Compound; Symmetry; System; Functional; Result
Al1 C1 Nb1 Ti1; P-6m2, #187; (11-20)-oriented surface, 4.6 Å film; MACE-MPA-0 (machine-learned potential); E_surf 2.36 J/m2
S2 Se3 Te1 Zn6; C2, #5; -; DFT (PBEsol); "hole effective mass (harmonic mean over directions) 0.258 m0; energy of mixing ΔE_mix (reference states: Zn2SSe and Zn2TeSe, both in space group P-4m2) 4.739 meV per atom"
MnFe3; R-3m; -; DFT (PBE); computed bandgap energy 0.00 eV
Hf1 Se2 Te2 Zr1; P2/m, #10; sheet, 2 layers; r2SCAN+D3(BJ); energy of cleavage 0.35 J/m2